Computed values

According to r²SCAN, triclinic BaSrSb2H2 (P1, triclinic) has an enthalpy of mixing ΔH_mix from the P1 end members BaSbH and SrSbH of 0.812 meV per atom.